DFT results

compound & symmetry & method & result \\
\hline
Zr4MoC4N(21-30) surface & P63/mmc, No. 194 & r²SCAN & work function 3.08 eV \\
Ac6O5I6 & Pmm2, No. 25 & r²SCAN+rVV10 & calculated band gap 0.71 eV \\